Calculated properties

Compound; Symmetry; System; Method; V_d (with SOC)
Pb(SCN)Cl; P-1; gap: HSE06, wavelength: 589, thickness: 500; an independent-particle absorption spectrum with spin-orbit coupling (PBE, with HSE06's shift); 9.8